rhombohedral CdHg2Zn2S5 (R3m)
functional: PBEsol
GH: 20.75 GPa
Young's modulus (Voigt–Reuss–Hill average): 56.27 GPa
elastic modulus C11: 88.77 GPa
elastic modulus C12: 49.75 GPa
elastic modulus C13: 48.00 GPa

rhombohedral ZrSi3C4 (R3m)
functional: r²SCAN
hole effective mass mh* harmonically averaged over directions: 0.713 m0

ScInAl2N4 (P2/m)
functional: PBEsol
transverse elastic wave velocity in the polycrystal: 5.130 km s⁻¹
ΘD (elastic): 783.7 K

hexagonal PbSe (P63/mmc)
functional: PBEsol
GH: 23.71 GPa
Young's modulus (Voigt–Reuss–Hill average): 61.71 GPa
elastic modulus C11: 66.57 GPa
elastic modulus C12: 37.04 GPa
elastic modulus C13: 42.98 GPa
elastic modulus C33: 97.89 GPa
experimental value: PbSe (rock salt, Fm-3m): shear modulus = 25.3 GPa (ultrasonic sound velocity), Young's modulus = 65.2 GPa (ultrasonic sound velocity)